## near-interfacial V_O in model 2 of an amorphous HfO2/SiO2 bilayer, both layers amorphous, 0.3 Å into the a-HfO2 from interface 1
DFT (r2SCAN) results
remark: one site in one model; shallow levels aren't counted; a lower structure may be missing
equilibrium trap charge state with EF at Ev of a-HfO2: 2 e
q at EF = E_CBM of amorphous HfO2: 0.00 e

## Al-site Hf near the a-HfO2/a-Al2O3 interface, at a depth of 1.1 Å in amorphous Al2O3 from interface 1, 5-fold coordinated by O
DFT (r2SCAN) results
remark: one site in one model; shallow levels aren't counted
equilibrium trap charge state with EF at Ev of a-HfO2: 1 e
q at EF = E_CBM of amorphous HfO2: -1 e